According to r2SCAN, Y2RhAgGa4 (Amm2) has a Ga 4s electron count per atom (filled states) of 1.1, an occupied Ga 4s band center relative to the Fermi level of -6.70 eV, a Ga 4p electron count per atom (filled states) of 2.3 and an occupied Ga 4p band center relative to the Fermi level of -2.88 eV.
At the r2SCAN+U level, red bronze Mo3KO9 (C2/m) shows a K 3p electron count per atom (filled states) of 6.0, a normalized first moment of the occupied K 3p projected density of states about the VBM of -12.57 eV, a Mo 4d electron count per atom (filled states) of 3.4, a normalized first moment of the occupied Mo 4d projected density of states about the VBM of -5.46 eV, an O 2p electron count per atom (filled states) of 4.7 and a normalized first moment of the occupied O 2p projected density of states about the VBM of -4.09 eV.
According to r2SCAN+U, TaWO4 (Cmmm) has a Ta 5d electron count per atom (filled states) of 2.3, a normalized first moment of the occupied Ta 5d projected density of states about the VBM of -6.31 eV, a W 5d electron count per atom (filled states) of 3.9, a normalized first moment of the occupied W 5d projected density of states about the VBM of -2.96 eV, an O 2p electron count per atom (filled states) of 4.9 and a normalized first moment of the occupied O 2p projected density of states about the VBM of -5.11 eV.
According to r2SCAN, orthorhombic Al9Pt4Y11 (Cmmm) has an Y 4d electron count per atom (filled states) of 2.1, an occupied Y 4d band center relative to the Fermi level of -2.33 eV, a Pt 5d electron count per atom (filled states) of 8.9, an occupied Pt 5d band center relative to the Fermi level of -3.83 eV, an Al 3p electron count per atom (filled states) of 2.3 and an occupied Al 3p band center relative to the Fermi level of -2.19 eV.
According to r2SCAN, triclinic URa2Na2O2S4 (P-1) has a U 6d electron count per atom (filled states) of 2.4, a normalized first moment of the occupied U 6d projected density of states about the VBM of -4.14 eV, a U 5f electron count per atom (filled states) of 2.7, a normalized first moment of the occupied U 5f projected density of states about the VBM of -1.99 eV, an O 2p electron count per atom (filled states) of 4.6 and a normalized first moment of the occupied O 2p projected density of states about the VBM of -3.69 eV.
According to r2SCAN, Li2SrAg2Sb2 (R-3m) has an Ag 4d electron count per atom (filled states) of 9.9, an occupied Ag 4d band center relative to the Fermi level of -5.28 eV, a Sb 5s electron count per atom (filled states) of 1.7, an occupied Sb 5s band center relative to the Fermi level of -9.78 eV, a Sb 5p electron count per atom (filled states) of 4.6 and an occupied Sb 5p band center relative to the Fermi level of -2.66 eV.
According to r2SCAN, orthorhombic Zn4RhSr (Pmma) has a Rh 4d electron count per atom (filled states) of 9.0, an occupied Rh 4d band center relative to the Fermi level of -2.42 eV, a Zn 3d electron count per atom (filled states) of 10 and an occupied Zn 3d band center relative to the Fermi level of -7.31 eV.
According to r2SCAN, Cr4SiSe8 (F-43m) has a Cr 3d electron count per atom (filled states) of 4.8, a normalized first moment of the occupied Cr 3d projected density of states about the VBM of -1.92 eV, a Si 3p electron count per atom (filled states) of 2.2, a Se 4p electron count per atom (filled states) of 4.5 and a normalized first moment of the occupied Se 4p projected density of states about the VBM of -2.79 eV.
At the r2SCAN+rVV10 level, monoclinic BiY6Sb3Se2 (C2/m) shows an Y 4d electron count per atom (filled states) of 2.0, an occupied Y 4d band center relative to the Fermi level of -3.30 eV, a Bi 6s electron count per atom (filled states) of 1.6, an occupied Bi 6s band center relative to the Fermi level of -11.46 eV, a Bi 6p electron count per atom (filled states) of 3.8 and an occupied Bi 6p band center relative to the Fermi level of -2.79 eV.
According to r2SCAN, orthorhombic Ga2RhLa (Cmmm) has a La 5d electron count per atom (filled states) of 2.0, an occupied La 5d band center relative to the Fermi level of -2.23 eV, a La 4f electron count per atom (filled states) of 0.2, an occupied La 4f band center relative to the Fermi level of -1.47 eV, a Rh 4d electron count per atom (filled states) of 8.3 and an occupied Rh 4d band center relative to the Fermi level of -2.50 eV.
At the r2SCAN level, Sr2Pt2Ga (C2/c) shows a Pt 5d electron count per atom (filled states) of 9.3, an occupied Pt 5d band center relative to the Fermi level of -3.16 eV, a Ga 4s electron count per atom (filled states) of 1.5, an occupied Ga 4s band center relative to the Fermi level of -6.30 eV, a Ga 4p electron count per atom (filled states) of 2.6 and an occupied Ga 4p band center relative to the Fermi level of -2.61 eV.
At the r2SCAN level, Sc5NbCo6 (Immm) shows a Sc 3d electron count per atom (filled states) of 2.0, an occupied Sc 3d band center relative to the Fermi level of -1.84 eV, a Nb 4d electron count per atom (filled states) of 4.4, an occupied Nb 4d band center relative to the Fermi level of -2.54 eV, a Co 3d electron count per atom (filled states) of 7.9 and an occupied Co 3d band center relative to the Fermi level of -1.88 eV.